Calculations on ordered Ga0.5Al0.5N [P3m1, No. 156] (+2.25% biaxial strain in the (0001) plane, other dimensions held) with PBE yield a static dielectric constant ε_0 of 10.3.